Ni7Co (No. 225) by DFT (r2SCAN) → Fermi-level density of states 1.00 per eV per atom
W3VTa2 (No. 123) by DFT (r2SCAN) → real dielectric function ε1(633 nm) -1.7, imaginary part of the dielectric function at 633 nm 19
K3Rb3Se4S2 (No. 189) by r²SCAN+rVV10 → Rb 4p orbital occupancy per atom 6.0, centre of gravity of the occupied Rb 4p states with respect to the top of the valence band -10.72 eV, K 3p orbital occupancy per atom 6.0, centre of gravity of the occupied K 3p states with respect to the top of the valence band -13.72 eV, Se 4p orbital occupancy per atom 4.8, centre of gravity of the occupied Se 4p states with respect to the top of the valence band -1.73 eV
PtRhCa6 (No. 38) by r²SCAN+rVV10 → modulus of elasticity in shear 16.6 GPa, Young's modulus (Y) 42.0 GPa, Poisson's ratio σ 0.27, mass density 3.74 g/cm³, bulk modulus 28.0 GPa, universal anisotropy index A^U 0.76